- Mo2TeSe3 (P3m1): Boltzmann equation in r2SCAN+rVV10 share of the lattice thermal conductivity that is tunnelling between modes at 300 K by the Boltzmann equation in r2SCAN 0.16 %, ratio of the best direction's lattice thermal conductivity to the worst's at 300 K by the Boltzmann equation in r2SCAN 22.22, lattice thermal conductivity in r2SCAN with dispersion forces at 300 K in the worst direction 1.74 W/(m K), mean width of the phonons, as a share of their frequency, in r2SCAN with dispersion forces at 300 K 0.3 %, mean lattice thermal conductivity at 300 K by the Boltzmann equation in r2SCAN 26.30 W/(m K)
- TlScS2 (P63/mmc): r2SCAN+rVV10 volume 23 Å³ per atom
- ScNi2Ge (Pnma): r²SCAN energy of formation -0.6 eV per atom
- W3Mo4 (I4/mmm), (116) face: r²SCAN surface energy 3.5 J/m²
- Zr3GeO8 (I-42m): BSE on r2SCAN linear dichroism of the O K edge 0.51 Mb, depth of the O K edge's first peak under the conduction band by the Bethe-Salpeter equation 0.9 eV
- Li4Ni3Mn(PO4)4 (Pm): Boltzmann equation in r2SCAN+U (remark: without scattering by spins) ratio of the best direction's lattice thermal conductivity to the worst's at 300 K by the Boltzmann equation in r2SCAN+U 1.28, lattice thermal conductivity in its worst direction at 300 K by the Boltzmann equation in r2SCAN+U 3.25 W/(m K), mean lattice thermal conductivity in r2SCAN+U at 300 K 3.75 W/(m K)
- TiNi4P2 (P42/mnm): r²SCAN shear modulus 78 GPa, Young's modulus 208 GPa
- Al5Si (Cmmm): linear response in r2SCAN electron-phonon coupling λ 0.63
- orthorhombic Co2P, (100) face: r²SCAN work function 4.2 eV
- HfCrB4 (Cmmm): r²SCAN net moment 0.0 μB per atom
- wurtz-stannite Li2CdSnS4: r2SCAN+rVV10 lattice thermal conductivity along a at 300 K by the Boltzmann equation in r2SCAN 7.47 W/(m K), lattice thermal conductivity along b at 300 K by the Boltzmann equation in r2SCAN 3.13 W/(m K), lattice thermal conductivity along c at 300 K by the Boltzmann equation in r2SCAN 5.33 W/(m K), free path beyond which half of the heat is carried at 300 K by the Boltzmann equation in r2SCAN 85.2 nm, mean lattice thermal conductivity with one isotope of each element at 300 K by the Boltzmann equation in r2SCAN 5.46 W/(m K), share of the heat-carrying phonons' scattering that is by four-phonon collisions at 300 K by the Boltzmann equation in r2SCAN 13.1 %
- Li2ZnGeO4 (Pc), temperature: 300, mass of: Li, mass: 23.0: Boltzmann equation in r2SCAN, with Li's mass set to 23 mean lattice thermal conductivity at 300 K by the Boltzmann equation in r2SCAN, with one element's mass changed 11.29 W/(m K), lattice thermal conductivity in its best direction at 300 K by the Boltzmann equation in r2SCAN, with one element's mass changed 12.70 W/(m K), lattice thermal conductivity in its worst direction at 300 K by the Boltzmann equation in r2SCAN, with one element's mass changed 10.19 W/(m K), ratio of the best direction's lattice thermal conductivity to the worst's at 300 K by the Boltzmann equation in r2SCAN, with one element's mass changed 1.25, mean lattice thermal conductivity with one isotope of each element at 300 K by the Boltzmann equation in r2SCAN, with one element's mass changed 11.66 W/(m K), mean width of the phonons, as a share of their frequency, at 300 K by the Boltzmann equation in r2SCAN, with one element's mass changed 1.44 %